Calculated properties

crystal, space group, case, functional, remark, result, experiment
HfGeTi2Se8, "Pmm2, orthorhombic", -, DFT (r2SCAN), -, D(E) averaged from about 0.4 eV below to about 0.4 eV above EF 0.219 states/eV per atom, -
Ag2Nb3S6Te, "Amm2, orthorhombic", -3% biaxial strain in the (001) plane, DFT (r2SCAN), -, lattice parameter a 7.975 Å; lattice parameter b 9.673 Å; unit-cell edge length c 5.885 Å; density 5.958 g/cm3; average nearest-neighbor distance 2.451 Å; shortest Ag–neighbor distance in the first coordination shell 2.470 Å, -
GaAl2As3, Imm2, -, DFT (PBEsol), without LO-TO splitting, highest optical phonon frequency at Γ 356 cm-1, -
vanadium niobium carbide VNbC2, "P-6m2, hexagonal", at 5 GPa, DFT (r2SCAN), "doubtful: the cells may be in different spin or electronic states, so their differences needn't come from the stated change", total magnetic moment per atom 0.24 μB per atom, -
Al3PAs2, "Cm, monoclinic", -, DFT (PBE), -, hole effective mass mh* harmonically averaged over directions 0.274 mₑ, -
rock-salt LaBi, -, on the lattice of LaSb, DFT (PBEsol), -, D(E) averaged from about 0.2 eV below to about 0.2 eV above EF 0.164 states/eV per atom; ⟨vF⟩ 5.480 10⁵ m/s; Hill-averaged shear modulus GH 30.87 GPa; VRH-averaged elastic modulus E 80.07 GPa; c11 167.0 GPa; c12 14.95 GPa, -
NiSb2F12, "P-1, triclinic", -, DFT (LDA), doubtful, me* 3.68 mₑ, -
antifluorite Mg2Pb, -, -, r²SCAN+D3(BJ), doubtful: it includes the strain energy of another functional's geometry, formation energy -0.19 eV/atom, "formation enthalpy -52.72 kJ/mol, or -0.1821 eV/atom"